Simulation summary

KSmO2 (space group R-3m); hybrid DFT (HSE06) (remark: 4f levels left out); computed band gap: 5.28 eV